1. H_O in a-InGaZnO₄ (cooling rate 270 K/ps), charge +1, with H bonded to Zn at 1.70 Å, Zn at 1.93 Å, In at 2.04 Å, and 2.71 Å from the nearest O: r²SCAN (remark: a learned potential made the glass; this method's wavenumbers just missed their lab check) highest harmonic wavenumber of H 1389 cm-1, Bader charge of H -0.47 e